Calculated properties

r²SCAN+rVV10 with HSE06 band edges predicts that a Cd vacancy in Ag2CdSnSe2S2 (#42) (in the growth that favours it most) has a formation energy with Fermi level at valence band top (charge 0) of 1.80 eV, a formation energy with Fermi level at valence band top (charge -1) of 2.06 eV and a formation energy with Fermi level at valence band top (charge -2) of 2.35 eV.
PBE0 gives a pair made of Ga at the Zr position and N at the O position in m-ZrO2 a binding energy (positive if they attract) (Ga_Zr(-1) + N_O(+5) → Ga_Zr–N_O(+4)) of 2.67 eV, a binding energy (positive if they attract) (Ga_Zr(-1) + N_O(+4) → Ga_Zr–N_O(+3)) of 2.64 eV and a binding energy (positive if they attract) (Ga_Zr(-1) + N_O(-1) → Ga_Zr–N_O(-2)) of -0.04 eV.